PBEsol ΔSCF on r2SCAN+rVV10 geometries predicts that an O atom (bonded to C, and to Al of the surface; O-C 1.19 Å, O-surface Al 1.97 Å) of intact adsorbed CoCp(CO)2 on clean AlN(10-10) surface (adsorbate coverage of 1.08 per nm²) (remark: not checked against measurements) has a core-level O 1s binding-energy shift (relative to O bonded to C in gaseous CoCp(CO)2) of -0.54 eV.
CCSD(T)//ωB97X-D3(BJ) gives gaseous RhCp(C2H4) (name: (cyclopentadienyl)(ethylene)rhodium) (remark: not checked against measurements; spin-contaminated) a negative-ion vertical detachment energy of 1.47 eV.
hybrid DFT (HSE06) gives a P vacancy near the interface between HfO2 and In-terminated InP(001) (2.0 Å into the InP from interface 2, the lower cation-terminated (001) face of InP against HfO2, at a site bonded to 4 In) (remark: one site in one model; this method missed its lab check) a one third of the trace of the 115In hyperfine tensor A, atom with the most spin, charge state 0 of 6308.0 MHz.
HSE06 on r2SCAN geometries predicts that substitutional Ge_(1−x)Be_x (Fd-3m, x = 3.12%, [Be] = 1.4×10²¹ cm⁻³) (periodic arrangement of neutral dopant atoms, undoped bulk r2SCAN cell dimensions, without spin-orbit coupling, E_CBM evaluated at L) (remark: not checked against measurements) has a height of the zone-center valley above the bottom of the conduction band in the pure host of -0.047 eV, a Δ(E_Γ − E_c) of the Γ conduction valley on doping of 0.098 eV, an E_c(0.81 ΓX) − E_CBM in the undoped host of 0.323 eV and a doping-induced change in the Δ-valley energy (k = 0.81 ΓX) relative to the conduction band edge of -0.049 eV.
hybrid DFT (HSE06) predicts that Hf-site Mn in ordered Hf0.5Zr0.5O2 [#7] (polar orthorhombic phase, Hf and Zr in alternate (001) planes, charge -2, spin 5/2, about C1 symmetry, nucleus: O with 2 Zr at 2.07 to 2.20 Å, 1 Hf at 2.15 Å and 1 Mn at 2.34 Å, 2.34 Å from the atom with the most spin) has a ¹⁷O hyperfine coupling (A_xx + A_yy + A_zz)/3 of -5.25 MHz, an anisotropic part b of the ¹⁷O hyperfine interaction (A∥ = a_iso + 2b) of -1.06 MHz, a C_Q(¹⁷O) of -1.57 MHz, an asymmetry parameter η of 0.70, a N↑ − N↓ in the atom's Voronoi cell of 0.034 electrons and a N_s↑ − N_s↓ in the atom's PAW sphere of 0.003 electrons.
DFT (r2SCAN) predicts that Al-site vanadium in rhombohedral perovskite lanthanum aluminium oxide (energetically preferred configuration in each charge state) (remark: rough, as the host's stress is far from linear; not checked against measurements) has a ΔV_rel (q = +1, E_F = E_V) of 3.6 Å³ and a defect relaxation volume in charge state +1 at E_F = E_CBM of 2.6 Å³.
r2SCAN+rVV10 predicts that Sb-site C in stibnite diantimony trisulfide [#62] (substitutional on Wyckoff letter c (multiplicity 4), sulfur coordination number 5, mean neighbour distance 2.70 Å) has a QTAIM charge of the C atom with the defect in the +1 charge state of -0.52 e, a QTAIM charge of the C atom with the defect in the 0 charge state of -0.46 e and a QTAIM charge of the C atom with the defect in the -1 charge state of -0.49 e.
r2SCAN + Kubo-Greenwood on PBEsol geometries predicts that randomly placed Si vacancies in cubic cobalt disilicide [#225] (12.1 defects per 100 total sites or 18% of Si sites, initial moments parallel, no phonons, isotropic average, spin-up and spin-down conductivities summed) (remark: spin mixing could raise it; the true value may be far higher, owing to localization; the lattice partly rebuilt itself on relaxing; a cell changed shape, which a film might not allow; not fully relaxed; this functional tends to overestimate metals' moments) has a residual (zero-temperature) resistivity of 311 μΩ cm and a ρ_res/c (c = defect concentration) of 26 μΩ cm per % of sites.